{"compound": "MnNb3N3", "space_group": "Pm-3m", "method": "DFT-r2SCAN", "net magnetization [μB/atom]": 0.6}
{"compound": "UNiBi2", "space_group": "P4/nmm", "method": "DFT-r2SCAN", "density ρ [g/cc]": 12.20, "energy above the convex hull of competing phases [meV per atom]": 33, "cohesive energy [eV/atom]": 3.93, "density of states at the Fermi level [per eV per atom]": 0.70}